Computed values

(100)-oriented CrHf2N4Ti surface (space group I-4m2, No. 119), 6.6 Å film; HSE03; WF: 2.4 eV
SrSnO3 (space group P21/m), H substituting for O (site 2 of 3), 1 in 18; r2SCAN+D3(BJ)-ATM; total spin magnetic moment of the cell: 1 μ_B; largest local magnetic moment (spin contribution): 0.203 μ_B
(10-10)-oriented Ni3Ta2Zn surface (space group P63/mmc, No. 194), 12.6 Å film; vdW-DF3-opt1 (remark: doubtful: it includes the strain energy of another functional's geometry); surface energy γ: 2.9 J/m^2
Bi2PoSe2 (space group R3m, No. 160); rVV10 (remark: without LO-TO splitting); highest optical phonon frequency at Γ: 147 cm^-1